Formula  Space group  Theory  Mean distance from Cu to its 8 nearest neighbours [Å]
Sc4CuRuAg4  Cmmm  PBEsol  2.802
Ti6CuRu2Zn3  Cmmm  r2SCAN  2.655